Simulation summary

## HfPtS4 in P2/m, +1.6% biaxial strain in the (001) plane, other dimensions held
LDA (VWN) results
remark: doubtful: the k-points may have missed a band edge, or a crossing of bands
average electron effective mass: 0.44 mₑ

## Zr2PbCaO6 in Pmm2, No. 25, at 2.5 gigapascals
PBE results
remark: doubtful
average electron effective mass: 0.89 mₑ

## GeSiO4 in P21, No. 4, (001) in-plane biaxial strain of +1.6%, no out-of-plane cell relaxation
revPBE+D3(BJ) results
average electron effective mass: 0.67 mₑ

## Cd3SSe2 in I-4m2
PBE results
average electron effective mass: 0.08 mₑ

## alpha-HGaO2 in Pnma, No. 62, +0.75% uniaxial deformation along [010]
PBEsol results
average electron effective mass: 0.29 mₑ

## Mo3WS6Se2 in Cm, No. 8, (100) in-plane biaxial strain of +4.5%, no out-of-plane cell relaxation
PBE results
remark: doubtful: the gap is so narrow that the bands may be inverted
average electron effective mass: 0.58 mₑ

## SnHfO4 in P-4m2, No. 115, at 3 gigapascals
revTPSS results
average electron effective mass: 0.28 mₑ

## SnMg2SiN4 in I-4, No. 82, uniaxial [001] strain of +1.6%, laterally clamped
PBE results
average electron effective mass: 0.24 mₑ

## MgBa2F6 in P-3m1, No. 164, keeping the Pb2MgF6 lattice
PBE results
average electron effective mass: 0.49 mₑ

## AlBN2 in R3m, No. 160, (0001) in-plane biaxial strain of +2%, no out-of-plane cell relaxation
PBEsol results
average electron effective mass: 0.42 mₑ

## GaAlAs2 in Pm, No. 6
PBEsol results
average electron effective mass: 0.08 mₑ

## SnZnO3 in R3c, No. 161, (0001) in-plane biaxial strain of -3.6%, no out-of-plane cell relaxation
rev-vdW-DF2 results
average electron effective mass: 0.20 mₑ

## GaInPAs in I212121, No. 24, -0.5% uniaxial deformation along [010]
PBEsol results
average electron effective mass: 0.03 mₑ

## Zn2SnCaO4 in C2/m, No. 12
LDA results
average electron effective mass: 0.28 mₑ

## Al3InSb4 in Pmm2, No. 25
PBE results
average electron effective mass: 0.05 mₑ

## TiZrMg2O6 in P4/mmm, No. 123
LDA (VWN) results
average electron effective mass: 0.27 mₑ